Simulation summary

rhombohedral Li4RaSb2 (R-3m, no. 166), -0.5% biaxial strain parallel to (0001); revTPSS; mean atomic volume 25.4 A^3/atom